Formula	Space group	System	Theory	Result
La₈RuAu₂C	P1̄	gold-197 Mössbauer spectra	r²SCAN	gold quadrupole splitting Δ -1.16 mm/s; Vzz at the Au nucleus -11.0 ×10²¹ V/m²; ηQ(Au) 0.03
Zr₃Ni₂IrAl₃	P6̄2m	iridium-193 Mössbauer spectra	r²SCAN	iridium quadrupole splitting Δ 2.35 mm/s; Vzz at the Ir nucleus 15.2 ×10²¹ V/m²; ηQ(Ir) 0.00
AuCrS₄	P2/m	gold-197 Mössbauer spectra	r²SCAN	gold quadrupole splitting Δ 2.21 mm/s; Vzz at the Au nucleus 20.1 ×10²¹ V/m²; ηQ(Au) 0.50
Pt₃AgAu₂	P3̄m1	gold-197 Mössbauer spectra	r²SCAN	gold quadrupole splitting Δ -0.30 mm/s; Vzz at the Au nucleus -2.84 ×10²¹ V/m²; ηQ(Au) 0.00
Cu2Au	Pnma	197Au Mössbauer spectrum	r²SCAN	gold quadrupole splitting Δ 0.27 mm/s
K₅AuSb₂	R3̄m	gold-197 Mössbauer spectra	r²SCAN+rVV10	gold quadrupole splitting Δ -5.44 mm/s; Vzz at the Au nucleus -51.3 ×10²¹ V/m²; ηQ(Au) 0.00
V₂AuC	R3̄m	gold-197 Mössbauer spectra	r²SCAN	gold quadrupole splitting Δ -1.70 mm/s; Vzz at the Au nucleus -16.1 ×10²¹ V/m²; ηQ(Au) 0.00
KIrAsO₆	P312	iridium-193 Mössbauer spectra	r²SCAN	iridium quadrupole splitting Δ 1.05 mm/s; Vzz at the Ir nucleus 6.81 ×10²¹ V/m²; ηQ(Ir) 0.12
Au2Zn7	P-3m1	197Au Mössbauer spectrum	r²SCAN	gold quadrupole splitting Δ -0.01 mm/s
CaAuF₄	I4/mcm	gold-197 Mössbauer spectra	r²SCAN	gold quadrupole splitting Δ -0.73 mm/s; Vzz at the Au nucleus -6.27 ×10²¹ V/m²; ηQ(Au) 0.76
Hf₃Rh₂Ir	P3̄m1	iridium-193 Mössbauer spectra	r²SCAN	iridium quadrupole splitting Δ 0.13 mm/s; Vzz at the Ir nucleus 0.87 ×10²¹ V/m²; ηQ(Ir) 0.00
GaSnIrS₂	Cm	iridium-193 Mössbauer spectra	r²SCAN	iridium quadrupole splitting Δ 1.13 mm/s; Vzz at the Ir nucleus 7.20 ×10²¹ V/m²; ηQ(Ir) 0.30
MnNiAu	Imm2	gold-197 Mössbauer spectra	r²SCAN	gold quadrupole splitting Δ -1.29 mm/s; Vzz at the Au nucleus -11.5 ×10²¹ V/m²; ηQ(Au) 0.62
Sm₅Ir₂	C2/c	iridium-193 Mössbauer spectra	r²SCAN	iridium quadrupole splitting Δ 3.60 mm/s; Vzz at the Ir nucleus 22.0 ×10²¹ V/m²; ηQ(Ir) 0.61
La₆CoAu₂	P2₁/c	gold-197 Mössbauer spectra	r²SCAN	gold quadrupole splitting Δ 1.36 mm/s; Vzz at the Au nucleus 11.6 ×10²¹ V/m²; ηQ(Au) 0.84
Ti₆IrN₄	Cmcm	iridium-193 Mössbauer spectra	r²SCAN	iridium quadrupole splitting Δ 3.70 mm/s; Vzz at the Ir nucleus 21.4 ×10²¹ V/m²; ηQ(Ir) 0.89